gas-phase dissociation Mn(allyl)2⁺ (rearranged) → Mn(allyl)⁺ + allyl | ωB97M-V//ωB97X-D3(BJ) (remark: not checked against measurements) | 0 K dissociation energy 2.90 eV
gas-phase dissociation ZrCl3(StBu)⁻ → ZrCl2(StBu) + Cl⁻ | ωB97M-V//ωB97X-D3(BJ) (remark: not checked against measurements) | 0 K dissociation energy 3.03 eV
gas-phase dissociation NbCl4(NHMe)⁻ → NbCl3(NHMe) + Cl⁻ | ωB97M-V//ωB97X-D3(BJ) (remark: not checked against measurements) | 0 K dissociation energy 2.32 eV
gas-phase dissociation Mn(EtCp)2⁻ → Mn(EtCp)⁻ + EtCp | ωB97M-V//ωB97X-D3(BJ) (remark: not checked against measurements; the double hybrid and the other functionals disagree) | 0 K dissociation energy 2.71 eV
formation of the OH⁻ fragment ion from gas-phase MoF2(OH)⁻ by neutral loss of MoF2 | ωB97M-V//ωB97X-D3(BJ) (remark: not checked against measurements; a ground state's spin is unsure) | 0 K dissociation energy 3.69 eV
reaction Hf(SiH3)Cl3⁺(g) → HfCl3(g) + SiH3⁺(g) | ωB97M-V//ωB97X-D3(BJ) (remark: not checked against measurements) | 0 K dissociation energy 1.59 eV
gas-phase dissociation Ir(hfac)(cod)⁻ → Ir(hfac)⁻ + cod, cod: 1,5-cyclooctadiene, hfac: hexafluoroacetylacetonato | ωB97M-V//ωB97X-D3(BJ) (remark: not checked against measurements; spin-contaminated) | 0 K dissociation energy 5.08 eV
the gas-phase dissociation HfCp2(OH)⁻ → HfCp2 + OH⁻ | ωB97M-V//ωB97X-D3(BJ) (remark: not checked against measurements; a ground state's spin is unsure; more diffuse functions might bind the anion more; the ion is at best metastable) | 0 K dissociation energy 3.81 eV
F⁺ elimination from RuFCl2⁺ in vacuum to yield RuCl2 | ωB97M-V//ωB97X-D3(BJ) (remark: not checked against measurements; a ground state's spin is unsure) | 0 K dissociation energy 10.66 eV
reaction SiH3(CF3)⁺(g) → SiH3(g) + CF3⁺(g) | ωB97M-V//ωB97X-D3(BJ) (remark: not checked against measurements; the ion is at best metastable) | 0 K dissociation energy 1.81 eV
the gas-phase dissociation HNEtMe⁺ → CH2NHMe + CH3⁺, parent molecule: ethylmethylamine | ωB97M-V//ωB97X-D3(BJ) (remark: not checked against measurements) | 0 K dissociation energy 5.12 eV
gas-phase dissociation NiPr⁺ (rearranged) → iPr⁺ + N, parent molecule: isopropylnitrene | ωB97M-V//ωB97X-D3(BJ) (remark: not checked against measurements) | 0 K dissociation energy 4.00 eV
gas-phase reaction HfF2⁻ → HfF + F⁻ | ωB97M-V//ωB97X-D3(BJ) (remark: not checked against measurements) | 0 K dissociation energy 4.17 eV
the gas-phase dissociation BeH2⁺ (in loosely held pieces) → BeH + H⁺ | ωB97M-V//ωB97X-D3(BJ) (remark: not checked against measurements) | 0 K dissociation energy 7.08 eV
gas-phase dissociation Zr(NCO)(OMe)3⁺ → Zr(OMe)3 + NCO⁺ | ωB97M-V//ωB97X-D3(BJ) (remark: not checked against measurements) | 0 K dissociation energy 7.46 eV
unimolecular decomposition of the free TiCl3Br cation to Br + TiCl3⁺ | ωB97M-V//ωB97X-D3(BJ) (remark: not checked against measurements) | 0 K dissociation energy 1.26 eV